MgCuS2 [P3m1] by LDA → bulk modulus 73 GPa
La2Y2In2O [I4/mmm] by r2SCAN → bulk modulus 62 GPa
ScPt2Zn2 [P4/mmm] by r2SCAN → bulk modulus 128 GPa
Li2CaMgF6 [R3] by PBEsol → bulk modulus 56 GPa